Simulation summary

| crystal | space group | functional | energy of mixing from CsLaS2 and CsLaTe2 in the R-3m structure [meV/atom] |
|---|---|---|---|
| Cs3La3Te5S | Cm | HSE06 | 11.63 |